PBEsol gives polar orthorhombic (Pca21) HfO2 with Y on 12.5% of the cation sites, Ge on 6.25% of the cation sites and compensating vacancies on 3.12% of the O sites (stress-free, one quasi-random Hf26Y4Ge2O62 cell) (remark: not checked against measurements) a BH of 187 GPa and a polycrystalline shear modulus in the Hill approximation of 83 GPa. r2SCAN+rVV10 gives tetragonal (P42/nmc) HfO2 with Al on 3.12% of the cation sites and P on 3.12% of the cation sites (stress-free, one quasi-random Hf30AlPO64 cell) (remark: not checked against measurements; the tetragonal cell is distorted, and is tetragonal only on average) a BH of 219 GPa and a polycrystalline shear modulus in the Hill approximation of 53 GPa.